First-principles data

At the HSE06 with spin-orbit coupling level, alpha-As2Te3 (C2/m) shows a signed inversion gap at the HSE06 level (positive if normal, negative if inverted) of 0.60 eV and an energy gap E_g from HSE06 with spin-orbit interaction of 0.44 eV.
According to HSE06 with spin-orbit coupling, half-Heusler PtLuSb has a signed inversion gap at the HSE06 level (positive if normal, negative if inverted) of 0.32 eV, an energy gap E_g from HSE06 with spin-orbit interaction of 0.31 eV and a HSE06 topological band gap of 0.00 eV.
At the HSE06 with spin-orbit coupling level, Bi2GeTe4 (R-3m) shows a signed inversion gap at the HSE06 level (positive if normal, negative if inverted) of -0.35 eV.
At the HSE06 with spin-orbit coupling level, β-AuSe shows a signed inversion gap at the HSE06 level (positive if normal, negative if inverted) of 1.22 eV, an energy gap E_g from HSE06 with spin-orbit interaction of 0.00 eV and a HSE06 topological band gap of 0.00 eV.
According to HSE06 with spin-orbit coupling, Bi2PbTe2Se2 (R-3m) has a signed inversion gap at the HSE06 level (positive if normal, negative if inverted) of -0.45 eV, an energy gap E_g from HSE06 with spin-orbit interaction of 0.35 eV and a HSE06 topological band gap of 0.35 eV.